Calculations on ordered In0.8Ga0.2Bi (I-4m2, tetragonal) with GGA-PBE yield an E_f of 0.0 eV atom⁻¹.
With GGA-PBEsol, we obtain for NbTiGe2 (Cmmm, orthorhombic) an E_f of -0.4 eV atom⁻¹.
With PET-OMat-S (machine-learned potential), we obtain for ordered Hf0.25Zr0.75N (R-3m, rhombohedral) an E_f of -1.8 eV atom⁻¹.
When SrZrO3 (Pnma) is measured, the formation enthalpy is -1767.3 kJ/mol, or -3.6634 eV/atom (298 K). Calculations on orthorhombic perovskite strontium zirconium trioxide (Pnma, orthorhombic) with vdW-DF-C09 yield an E_f of -3.6 eV atom⁻¹.
Calculations on V7Fe2Au2Ga (Pmmm) with GGA-PBE yield an E_f of -0.1 eV atom⁻¹.
Calculations on ordered In0.5Ga0.5Sb (Cm, monoclinic) with GGA-PBEsol yield an E_f of 0.0 eV atom⁻¹.
Calculations on ThIrZn (P-62m) with r²SCAN yield an E_f of -0.8 eV atom⁻¹.
With GGA-PBE, we obtain for Al9CuAgIr (P4mm, tetragonal) an E_f of -0.1 eV atom⁻¹.
With r²SCAN, we obtain for WHfCSi (R3m, rhombohedral) (remark: doubtful: it includes the strain energy of another functional's geometry) an E_f of -0.3 eV atom⁻¹.
With WC, we obtain for ScGaO3 (R3m, rhombohedral) (remark: doubtful: it includes the strain energy of another functional's geometry) an E_f of -2.5 eV atom⁻¹.
With rev-vdW-DF2, we obtain for Ge2InSbTe5 (R3m, rhombohedral) an E_f of -0.1 eV atom⁻¹.
With PET-OMat-S (machine-learned potential), we obtain for TlGeI3 (Pm-3m, cubic) an E_f of -0.5 eV atom⁻¹.
Calculations on Ge2BiSbTe5 (Cm, monoclinic) with MACE-MPA-0 (machine-learned potential) yield an E_f of -0.1 eV atom⁻¹.
Calculations on Sn2PbBaO6 (Amm2, orthorhombic) with GGA-PBE yield an E_f of -1.8 eV atom⁻¹.
Calculations on CrNa3Rb2O4 (Ibam, orthorhombic) with PBE+U yield an E_f of -1.6 eV atom⁻¹.
Calculations on HoNi4P2 (P42/mnm) with GGA-PBE yield an E_f of -0.8 eV atom⁻¹.
With SCAN, we obtain for ordered GaAs0.5Sb0.5 (P3m1, trigonal) an E_f of -0.2 eV atom⁻¹.
With GGA-PBEsol, we obtain for PdHfGe (P4/nmm, tetragonal) an E_f of -0.4 eV atom⁻¹.
With LAK, we obtain for PtRuS4 (Cmmm, orthorhombic) (remark: doubtful: it includes the strain energy of another functional's geometry) an E_f of -0.2 eV atom⁻¹.
Calculations on CrMoSb4 (P2/m, monoclinic) with PET-OMat-S (machine-learned potential) yield an E_f of 0.2 eV atom⁻¹.
In experiments on Mg3P2 (Ia-3), the formation enthalpy is -464.6 kJ/mol (298 K, relative to white phosphorus). Calculations on trimagnesium diphosphide (Pn-3m, cubic) with GGA-PBEsol yield an E_f of -0.5 eV atom⁻¹.
With LDA, we obtain for scandium orthotantalate (Cmc21, orthorhombic) (remark: doubtful: it includes the strain energy of another functional's geometry) an E_f of -3.4 eV atom⁻¹.
With LDA, we obtain for NbFeSn2O6 (P4/mmm, tetragonal) (remark: doubtful: it includes the strain energy of another functional's geometry) an E_f of -1.9 eV atom⁻¹.
Calculations on Pd5Zr (F-43m, cubic) with GGA-PBE yield an E_f of -0.4 eV atom⁻¹.
Calculations on CoMn7 (Pmmm, orthorhombic) with PET-OMat-S (machine-learned potential) yield an E_f of 0.0 eV atom⁻¹.
With r²SCAN, we obtain for ordered In0.5Ga0.5Te (R-3m, rhombohedral) (remark: doubtful: it includes the strain energy of another functional's geometry) an E_f of -0.3 eV atom⁻¹.
With r²SCAN, we obtain for AlBiO3 (I4/mcm, tetragonal) (remark: doubtful: it includes the strain energy of another functional's geometry) an E_f of -2.3 eV atom⁻¹.
Calculations on In2SrBaAs2 (Pm, monoclinic) with GGA-PBEsol yield an E_f of -0.7 eV atom⁻¹.
With GGA-PBE, we obtain for Mg3Cd3SSe5 (P3m1, trigonal) an E_f of -0.9 eV atom⁻¹.
With r²SCAN, we obtain for titanium orthosilicate (Pmma, orthorhombic) an E_f of -3.1 eV atom⁻¹.
Calculations on NaBrF (I4/mmm, tetragonal) with LDA yield an E_f of -1.9 eV atom⁻¹.
Calculations on ordered VS1.75Se0.25 (R3m, rhombohedral) with PET-OMat-S (machine-learned potential) yield an E_f of -0.8 eV atom⁻¹.